First-principles data

Within TM, a neutral Cu vacancy in Ga$_{2}$Cu$_{2}$Y (I4/mmm, #139) (25 atoms/cell) is found to have a DOS near E$_{F}$ (about ±0.4 eV) of 0.529 states/eV per atom. ZnHf$_{2}$ (I4/mmm, #139) was studied in DFT-PBEsol, where its DOS near E$_{F}$ (about ±0.4 eV) equals 0.741 states/eV per atom.